Computed values

When Sr2SnI3 in P-3m1 (gap: HSE06, wavelength: 589, thickness: 500) is calculated with an independent-particle absorption spectrum (r2SCAN+rVV10, shifted to HSE06's gap), the calculated blueshift of the optical absorption onset from the electronic band gap is 0.65 eV, the index of refraction n for 589 nm light is 2.66 and the Δn at 589 nm is 0.343.